Relaxed structures from a DFT study of Al on Ir's site at the 1/2⟨110⟩ 60° dislocation in Ir (Fm-3m)

They can include metastable forms and reference structures, such as a clean host or a free molecule. Learned potentials proposed many of the starting structures, and made any amorphous part.

The defect in the dipole's cell (AlIr629), relaxed in PBEsol with the first 429 atoms held:
630
Lattice="41.2196 0 -0.6772 1.2199 26.5685 0.7014 0 0 8.1259" pbc="T T T"
Ir 29.19 1.041 -0.292
Ir 24.336 1.26 -0.314
Ir 26.027 3.374 -0.24
Ir 27.737 5.492 -0.171
Ir 22.82 5.698 -0.175
Ir 24.94 7.872 -0.109
Ir 20.484 8.04 -0.073
Ir 26.536 10.019 -0.053
Ir 41.806 18.627 -0.056
Ir 16.011 7.983 0.024
Ir 21.998 10.23 -0.01
Ir 28.119 12.183 -0.007
Ir 23.564 12.403 0.025
Ir 29.71 14.351 0.036
Ir 17.475 10.246 0.074
Ir 19.005 12.484 0.07
Ir 25.146 14.57 0.064
Ir 15.953 14.682 0.139
Ir 20.551 14.695 0.09
Ir 31.289 16.51 0.081
Ir 26.728 16.74 0.107
Ir 22.118 16.889 0.12
Ir 37.31 18.581 0.092
Ir 32.864 18.65 0.14
Ir 12.946 10.178 0.213
Ir 14.444 12.432 0.158
Ir 11.351 14.57 0.23
Ir 28.342 18.902 0.157
Ir 23.715 19.074 0.159
Ir 35.217 20.875 0.216
Ir 30.177 21.048 0.21
Ir 25.382 21.24 0.206
Ir 11.497 7.925 0.259
Ir 9.859 12.287 0.304
Ir 40.238 20.882 0.269
Ir 36.831 23.016 0.337
Ir 31.897 23.159 0.285
Ir 27.056 23.379 0.269
Ir 28.732 25.497 0.338
Ir 23.893 25.694 0.313
Ir 8.376 9.992 0.387
Ir 6.76 14.384 0.36
Ir 3.665 16.476 0.445
Ir 33.594 25.281 0.363
Ir 41.779 23.073 0.463
Ir 7.292 1.122 0.678
Ir 8.803 3.365 0.669
Ir 10.305 5.602 0.677
Ir 12.145 1.304 0.775
Ir 17.028 1.386 0.948
Ir 13.699 3.519 0.879
Ir 21.9 1.357 1.022
Ir 18.641 3.585 1.041
Ir 26.766 1.15 1.052
Ir 28.447 3.265 1.122
Ir 23.597 3.489 1.104
Ir 15.245 5.711 1.092
Ir 25.317 5.599 1.183
Ir 20.22 5.746 1.175
Ir 27.206 7.746 1.238
Ir 18.258 8.008 1.315
Ir 22.705 7.995 1.259
Ir 24.265 10.141 1.319
Ir 3.972 20.985 1.343
Ir 19.733 10.259 1.379
Ir 25.842 12.299 1.363
Ir 21.284 12.469 1.398
Ir 27.432 14.466 1.405
Ir 22.851 14.649 1.43
Ir 39.549 18.618 1.397
Ir 5.482 23.209 1.39
Ir 6.988 25.452 1.382
Ir 13.752 7.978 1.495
Ir 15.216 10.219 1.49
Ir 16.726 12.467 1.462
Ir 13.652 14.636 1.533
Ir 18.251 14.704 1.465
Ir 29.015 16.632 1.451
Ir 24.428 16.827 1.468
Ir 15.171 16.891 1.512
Ir 19.802 16.921 1.481
Ir 35.088 18.574 1.476
Ir 30.62 18.785 1.506
Ir 12.038 19.034 1.535
Ir 26.037 19 1.513
Ir 16.707 19.131 1.51
Ir 21.382 19.122 1.511
Ir 8.789 21.141 1.481
Ir 13.537 21.285 1.504
Ir 18.272 21.353 1.531
Ir 10.291 23.387 1.456
Ir 15.081 23.522 1.514
Ir 11.82 25.629 1.454
Ir 12.154 12.372 1.579
Ir 9.054 14.484 1.645
Ir 10.546 16.768 1.584
Ir 7.398 18.868 1.626
Ir 32.638 20.94 1.566
Ir 37.769 20.859 1.583
Ir 27.77 21.151 1.564
Ir 23.007 21.306 1.554
Ir 29.471 23.274 1.63
Ir 24.653 23.467 1.613
Ir 19.867 23.557 1.579
Ir 16.652 25.742 1.564
Ir 21.483 25.749 1.647
Ir 9.222 7.81 1.74
Ir 10.664 10.097 1.656
Ir 7.565 12.187 1.735
Ir 5.95 16.577 1.71
Ir 39.316 23.04 1.737
Ir 34.341 23.053 1.656
Ir 31.159 25.386 1.703
Ir 26.309 25.604 1.682
Ir 2.84 18.652 1.851
Ir 9.719 1.218 2.072
Ir 11.224 3.461 2.081
Ir 14.583 1.353 2.225
Ir 19.468 1.397 2.347
Ir 16.165 3.555 2.34
Ir 12.782 5.647 2.277
Ir 29.19 1.041 2.416
Ir 24.336 1.26 2.395
Ir 21.138 3.581 2.435
Ir 1.477 20.935 2.418
Ir 26.027 3.374 2.469
Ir 27.737 5.492 2.538
Ir 17.706 5.741 2.507
Ir 22.82 5.698 2.534
Ir 24.94 7.872 2.6
Ir 20.484 8.04 2.636
Ir 16.011 7.983 2.732
Ir 26.536 10.019 2.656
Ir 21.998 10.23 2.698
Ir 28.119 12.183 2.702
Ir 23.564 12.403 2.733
Ir 29.71 14.351 2.745
Ir 41.806 18.627 2.653
Ir 3.046 23.114 2.665
Ir 17.475 10.246 2.783
Ir 19.005 12.484 2.778
Ir 25.146 14.57 2.772
Ir 15.953 14.682 2.848
Ir 20.551 14.695 2.799
Ir 31.289 16.51 2.79
Ir 26.728 16.74 2.816
Ir 17.486 16.921 2.847
Ir 22.118 16.889 2.828
Ir 37.31 18.581 2.8
Ir 32.864 18.65 2.849
Ir 6.395 21.055 2.807
Ir 11.166 21.22 2.848
Ir 7.888 23.301 2.78
Ir 12.688 23.464 2.837
Ir 9.407 25.544 2.772
Ir 12.946 10.178 2.922
Ir 14.444 12.432 2.867
Ir 11.351 14.57 2.938
Ir 12.857 16.839 2.896
Ir 28.342 18.902 2.866
Ir 9.711 18.96 2.923
Ir 14.371 19.093 2.871
Ir 19.045 19.142 2.863
Ir 23.715 19.074 2.867
Ir 35.217 20.875 2.925
Ir 30.177 21.048 2.919
Ir 25.382 21.24 2.915
Ir 15.905 21.333 2.87
Ir 20.639 21.343 2.898
Ir 17.475 23.554 2.904
Ir 14.233 25.7 2.857
Ir 11.497 7.925 2.968
Ir 9.859 12.287 3.013
Ir 8.244 16.68 2.993
Ir 40.238 20.882 2.977
Ir 36.831 23.016 3.045
Ir 31.897 23.159 2.993
Ir 27.056 23.379 2.977
Ir 22.258 23.529 2.953
Ir 28.732 25.497 3.046
Ir 23.893 25.694 3.022
Ir 19.07 25.762 2.969
Ir 8.376 9.992 3.096
Ir 6.76 14.384 3.069
Ir 5.106 18.754 3.079
Ir 33.594 25.281 3.072
Ir 3.665 16.476 3.154
Ir 41.779 23.073 3.171
Ir 7.292 1.122 3.386
Ir 8.803 3.365 3.377
Ir 10.305 5.602 3.386
Ir 12.145 1.304 3.484
Ir 13.699 3.519 3.587
Ir 17.028 1.386 3.657
Ir 21.9 1.357 3.731
Ir 18.641 3.585 3.749
Ir 26.766 1.15 3.761
Ir 28.447 3.265 3.831
Ir 23.597 3.489 3.813
Ir 15.245 5.711 3.801
Ir 25.317 5.599 3.892
Ir 20.22 5.746 3.883
Ir 27.206 7.746 3.947
Ir 18.258 8.008 4.023
Ir 22.705 7.995 3.968
Ir 24.265 10.141 4.028
Ir 19.733 10.259 4.088
Ir 25.842 12.299 4.071
Ir 21.284 12.469 4.106
Ir 27.432 14.466 4.114
Ir 22.851 14.649 4.139
Ir 39.549 18.618 4.106
Ir 3.972 20.985 4.051
Ir 5.482 23.209 4.098
Ir 6.988 25.452 4.091
Ir 13.752 7.978 4.203
Ir 15.216 10.219 4.199
Ir 16.726 12.467 4.17
Ir 13.652 14.636 4.241
Ir 18.251 14.704 4.174
Ir 29.015 16.632 4.16
Ir 24.428 16.827 4.177
Ir 15.171 16.891 4.221
Ir 19.802 16.921 4.19
Ir 35.088 18.574 4.184
Ir 30.62 18.785 4.215
Ir 12.038 19.034 4.244
Ir 26.037 19 4.222
Ir 16.707 19.132 4.218
Ir 21.382 19.122 4.219
Ir 8.789 21.141 4.19
Ir 13.537 21.285 4.213
Ir 18.272 21.353 4.239
Ir 10.291 23.387 4.164
Ir 15.081 23.522 4.222
Ir 11.82 25.629 4.163
Ir 12.154 12.372 4.288
Ir 10.546 16.768 4.292
Ir 7.398 18.868 4.335
Ir 32.638 20.94 4.275
Ir 37.769 20.859 4.292
Ir 27.77 21.151 4.273
Ir 23.007 21.306 4.263
Ir 29.471 23.274 4.339
Ir 24.653 23.467 4.322
Ir 19.867 23.557 4.287
Ir 16.652 25.742 4.273
Ir 9.222 7.81 4.449
Ir 10.664 10.097 4.365
Ir 7.565 12.187 4.444
Ir 9.054 14.484 4.353
Ir 5.95 16.577 4.419
Ir 39.316 23.04 4.446
Ir 34.341 23.053 4.365
Ir 31.159 25.386 4.411
Ir 26.309 25.604 4.39
Ir 21.483 25.749 4.355
Ir 2.84 18.652 4.56
Ir 9.719 1.218 4.78
Ir 11.224 3.461 4.79
Ir 14.583 1.353 4.933
Ir 16.165 3.555 5.048
Ir 12.782 5.647 4.985
Ir 29.19 1.041 5.125
Ir 24.336 1.26 5.103
Ir 19.468 1.397 5.056
Ir 21.138 3.581 5.144
Ir 1.477 20.935 5.127
Ir 26.027 3.374 5.178
Ir 27.737 5.492 5.246
Ir 17.706 5.741 5.216
Ir 22.82 5.698 5.243
Ir 24.94 7.872 5.308
Ir 20.484 8.04 5.344
Ir 16.011 7.983 5.441
Ir 26.536 10.019 5.365
Ir 21.998 10.23 5.407
Ir 28.119 12.183 5.411
Ir 23.564 12.403 5.442
Ir 41.806 18.627 5.361
Ir 3.046 23.114 5.374
Ir 17.475 10.246 5.492
Ir 19.005 12.484 5.487
Ir 29.71 14.351 5.454
Ir 25.146 14.57 5.481
Ir 20.551 14.695 5.508
Ir 31.289 16.51 5.499
Ir 26.728 16.74 5.525
Ir 22.118 16.889 5.537
Ir 37.31 18.581 5.509
Ir 6.395 21.055 5.516
Ir 7.888 23.301 5.489
Ir 12.688 23.464 5.546
Ir 9.407 25.544 5.481
Ir 12.946 10.178 5.63
Ir 14.444 12.432 5.576
Ir 11.351 14.57 5.647
Ir 15.953 14.682 5.556
Ir 12.857 16.839 5.605
Ir 17.486 16.921 5.556
Ir 32.864 18.65 5.557
Ir 28.342 18.902 5.574
Ir 9.711 18.96 5.631
Ir 14.371 19.093 5.58
Ir 19.045 19.142 5.572
Ir 23.715 19.074 5.576
Ir 35.217 20.875 5.634
Ir 30.177 21.048 5.628
Ir 11.166 21.22 5.557
Ir 25.382 21.24 5.623
Ir 15.905 21.333 5.579
Ir 20.639 21.343 5.607
Ir 17.475 23.554 5.613
Ir 14.233 25.7 5.565
Ir 11.497 7.925 5.676
Ir 9.859 12.287 5.722
Ir 8.244 16.68 5.702
Ir 40.238 20.882 5.686
Ir 31.897 23.159 5.702
Ir 27.056 23.379 5.686
Ir 22.258 23.529 5.662
Ir 23.893 25.694 5.73
Ir 19.07 25.762 5.678
Ir 8.376 9.992 5.804
Ir 6.76 14.384 5.778
Ir 5.106 18.754 5.788
Ir 36.831 23.016 5.754
Ir 33.594 25.281 5.78
Ir 28.732 25.497 5.755
Ir 3.665 16.476 5.862
Ir 41.779 23.073 5.88
Ir 7.292 1.122 6.095
Ir 8.803 3.365 6.086
Ir 10.305 5.602 6.094
Ir 12.145 1.304 6.192
Ir 13.699 3.519 6.296
Ir 17.028 1.386 6.366
Ir 21.9 1.357 6.439
Ir 26.766 1.15 6.47
Ir 28.447 3.265 6.539
Ir 23.597 3.489 6.521
Ir 18.641 3.585 6.458
Ir 15.245 5.711 6.509
Ir 25.317 5.599 6.6
Ir 20.22 5.746 6.592
Ir 27.206 7.746 6.655
Ir 18.258 8.008 6.732
Ir 22.705 7.995 6.677
Ir 24.265 10.141 6.737
Ir 19.733 10.259 6.796
Ir 25.842 12.299 6.78
Ir 21.284 12.469 6.815
Ir 27.432 14.466 6.823
Ir 22.851 14.649 6.848
Ir 39.549 18.618 6.814
Ir 3.972 20.985 6.76
Ir 5.482 23.209 6.807
Ir 6.988 25.452 6.799
Ir 13.752 7.978 6.912
Ir 15.216 10.219 6.908
Ir 16.726 12.467 6.879
Ir 18.251 14.704 6.882
Ir 29.015 16.632 6.869
Ir 24.428 16.827 6.886
Ir 15.171 16.891 6.929
Ir 19.802 16.921 6.899
Ir 35.088 18.574 6.893
Ir 30.62 18.785 6.923
Ir 26.037 19 6.931
Ir 16.707 19.132 6.927
Ir 21.382 19.122 6.928
Ir 8.789 21.141 6.899
Ir 13.537 21.285 6.922
Ir 18.272 21.353 6.948
Ir 10.291 23.387 6.873
Ir 15.081 23.522 6.931
Ir 11.82 25.629 6.871
Ir 12.154 12.372 6.997
Ir 13.652 14.636 6.95
Ir 10.546 16.768 7.001
Ir 7.398 18.868 7.043
Ir 12.038 19.034 6.952
Ir 32.638 20.94 6.983
Ir 37.769 20.859 7.001
Ir 27.77 21.151 6.981
Ir 23.007 21.306 6.971
Ir 29.471 23.274 7.048
Ir 24.653 23.467 7.03
Ir 19.867 23.557 6.996
Ir 16.652 25.742 6.982
Ir 10.664 10.097 7.074
Ir 9.054 14.484 7.062
Ir 5.95 16.577 7.128
Ir 34.341 23.053 7.074
Ir 31.159 25.386 7.12
Ir 26.309 25.604 7.099
Ir 21.483 25.749 7.064
Ir 9.222 7.81 7.158
Ir 7.565 12.187 7.153
Ir 39.316 23.04 7.155
Ir 2.84 18.652 7.269
Ir 9.719 1.218 7.489
Ir 11.224 3.461 7.498
Ir 14.583 1.353 7.642
Ir 12.782 5.647 7.694
Ir 19.468 1.397 7.765
Ir 16.165 3.555 7.757
Ir 1.477 20.935 7.836
Ir 21.138 3.581 7.852
Ir 17.706 5.741 7.925
Ir 3.046 23.114 8.083
Ir 6.395 21.055 8.225
Ir 7.888 23.301 8.198
Ir 9.407 25.544 8.19
Ir 12.857 16.839 8.313
Ir 17.486 16.921 8.265
Ir 9.711 18.96 8.34
Ir 14.371 19.093 8.289
Ir 19.045 19.142 8.28
Ir 11.166 21.22 8.266
Ir 15.905 21.333 8.287
Ir 20.639 21.343 8.316
Ir 12.688 23.464 8.254
Ir 17.475 23.554 8.321
Ir 14.233 25.7 8.274
Ir 8.244 16.68 8.411
Ir 22.258 23.529 8.371
Ir 19.07 25.762 8.387
Ir 5.106 18.754 8.497
Ir 34.025 0.878 -0.261
Ir 38.848 0.856 -0.192
Ir 35.634 3.048 -0.195
Ir 30.854 3.169 -0.224
Ir 32.513 5.323 -0.163
Ir 40.426 3.068 -0.132
Ir 37.247 5.253 -0.142
Ir 34.149 7.498 -0.118
Al 38.82 7.463 -0.114
Ir 29.502 7.64 -0.12
Ir 35.741 9.688 -0.085
Ir 40.366 9.702 -0.11
Ir 31.115 9.809 -0.073
Ir 37.293 11.901 -0.063
Ir 38.825 14.129 -0.053
Ir 40.341 16.378 -0.073
Ir 32.693 11.983 -0.032
Ir 34.266 14.156 0.004
Ir 35.823 16.353 0.029
Ir 5.27 12.091 0.448
Ir 38.461 25.213 0.425
Ir 2.272 7.55 0.544
Ir 6.922 7.705 0.469
Ir 3.771 9.81 0.504
Ir 2.169 14.205 0.518
Ir 2.462 0.95 0.603
Ir 3.996 3.191 0.607
Ir 0.753 5.307 0.563
Ir 5.505 5.436 0.586
Ir 0.675 11.961 0.553
Ir 36.432 0.844 1.12
Ir 31.608 0.942 1.074
Ir 33.249 3.097 1.144
Ir 38.036 3.049 1.186
Ir 34.882 5.276 1.198
Ir 39.612 5.265 1.221
Ir 30.13 5.397 1.186
Ir 36.487 7.469 1.234
Ir 41.155 7.497 1.229
Ir 31.816 7.557 1.234
Ir 33.423 9.735 1.276
Ir 38.051 9.683 1.257
Ir 28.819 9.904 1.289
Ir 34.994 11.922 1.309
Ir 39.59 11.912 1.265
Ir 30.401 12.073 1.334
Ir 36.545 14.126 1.334
Ir 41.103 14.162 1.257
Ir 38.083 16.354 1.339
Ir 2.13 25.278 1.271
Ir 31.986 14.239 1.376
Ir 33.558 16.403 1.414
Ir 36.025 25.218 1.743
Ir 6.079 9.895 1.807
Ir 4.466 14.288 1.794
Ir 40.906 25.241 1.844
Ir 0.05 0.883 1.903
Ir 1.599 3.121 1.933
Ir 3.128 5.363 1.928
Ir 4.606 7.619 1.87
Ir 1.46 9.745 1.894
Ir 2.974 12.011 1.861
Ir 1.386 16.411 1.887
Ir 4.875 1.032 1.997
Ir 6.399 3.274 1.99
Ir 7.891 5.522 1.958
Ir 34.02 0.873 2.447
Ir 38.846 0.853 2.516
Ir 35.645 3.059 2.513
Ir 30.853 3.169 2.485
Ir 32.508 5.32 2.545
Ir 40.433 3.061 2.579
Ir 37.254 5.263 2.563
Ir 34.14 7.5 2.593
Ir 38.822 7.469 2.573
Ir 29.503 7.64 2.591
Ir 35.738 9.691 2.627
Ir 40.361 9.692 2.594
Ir 31.113 9.81 2.636
Ir 37.289 11.91 2.649
Ir 40.341 16.378 2.635
Ir 32.693 11.983 2.676
Ir 38.826 14.134 2.655
Ir 34.265 14.158 2.712
Ir 35.824 16.351 2.739
Ir 4.558 25.356 2.693
Ir 38.461 25.213 3.134
Ir 6.92 7.704 3.179
Ir 3.775 9.814 3.211
Ir 5.271 12.091 3.156
Ir 2.172 14.211 3.226
Ir 2.464 0.949 3.312
Ir 3.996 3.19 3.315
Ir 0.756 5.304 3.274
Ir 5.507 5.436 3.295
Ir 2.281 7.549 3.253
Ir 0.67 11.95 3.26
Ir 36.432 0.847 3.828
Ir 31.608 0.943 3.783
Ir 33.252 3.098 3.852
Ir 38.037 3.053 3.895
Ir 34.883 5.278 3.908
Ir 39.616 5.268 3.936
Ir 30.129 5.397 3.894
Ir 36.488 7.472 3.947
Ir 41.154 7.493 3.944
Ir 31.831 7.557 3.943
Ir 33.42 9.741 3.985
Ir 38.049 9.678 3.968
Ir 28.819 9.905 3.998
Ir 34.988 11.923 4.018
Ir 39.589 11.909 3.974
Ir 30.401 12.074 4.043
Ir 36.548 14.111 4.043
Ir 41.104 14.159 3.964
Ir 38.083 16.354 4.047
Ir 2.131 25.279 3.981
Ir 31.986 14.24 4.084
Ir 33.557 16.404 4.123
Ir 6.08 9.894 4.516
Ir 4.466 14.287 4.503
Ir 36.026 25.219 4.452
Ir 0.042 0.898 4.611
Ir 1.606 3.12 4.642
Ir 3.132 5.358 4.637
Ir 4.591 7.618 4.58
Ir 1.458 9.743 4.604
Ir 2.971 12.011 4.569
Ir 1.386 16.41 4.596
Ir 40.908 25.24 4.552
Ir 4.875 1.032 4.705
Ir 6.399 3.274 4.699
Ir 7.892 5.521 4.667
Ir 34.02 0.873 5.155
Ir 38.846 0.852 5.226
Ir 35.645 3.059 5.226
Ir 30.853 3.169 5.194
Ir 40.433 3.061 5.283
Ir 32.507 5.32 5.254
Ir 37.254 5.263 5.281
Ir 34.141 7.5 5.298
Ir 38.822 7.469 5.323
Ir 29.504 7.64 5.296
Ir 35.739 9.69 5.33
Ir 40.36 9.692 5.312
Ir 31.113 9.81 5.345
Ir 40.341 16.378 5.344
Ir 37.291 11.909 5.353
Ir 32.693 11.983 5.386
Ir 38.825 14.135 5.365
Ir 34.265 14.158 5.421
Ir 35.824 16.351 5.444
Ir 4.559 25.357 5.402
Ir 38.462 25.213 5.842
Ir 6.92 7.704 5.884
Ir 3.774 9.814 5.921
Ir 5.271 12.091 5.865
Ir 2.172 14.211 5.933
Ir 2.464 0.949 6.021
Ir 3.996 3.191 6.025
Ir 0.756 5.305 5.977
Ir 5.507 5.435 6.004
Ir 2.282 7.549 5.958
Ir 0.669 11.95 5.973
Ir 36.431 0.844 6.535
Ir 31.608 0.942 6.492
Ir 38.036 3.05 6.606
Ir 33.249 3.096 6.559
Ir 34.881 5.275 6.619
Ir 39.614 5.261 6.647
Ir 30.13 5.397 6.603
Ir 36.487 7.469 6.662
Ir 41.156 7.497 6.658
Ir 31.816 7.558 6.653
Ir 33.423 9.735 6.693
Ir 38.052 9.678 6.685
Ir 28.819 9.904 6.707
Ir 34.994 11.922 6.726
Ir 39.589 11.911 6.685
Ir 41.103 14.162 6.671
Ir 2.129 25.279 6.687
Ir 30.401 12.073 6.752
Ir 36.545 14.126 6.754
Ir 31.987 14.239 6.793
Ir 33.558 16.403 6.831
Ir 38.083 16.354 6.756
Ir 6.079 9.895 7.224
Ir 4.466 14.287 7.212
Ir 36.026 25.218 7.16
Ir 0.05 0.884 7.322
Ir 3.128 5.364 7.345
Ir 4.606 7.619 7.289
Ir 1.46 9.745 7.314
Ir 2.973 12.011 7.276
Ir 1.386 16.41 7.305
Ir 40.906 25.241 7.261
Ir 4.875 1.032 7.414
Ir 1.599 3.121 7.35
Ir 6.399 3.274 7.407
Ir 7.891 5.521 7.376
Ir 4.558 25.356 8.11
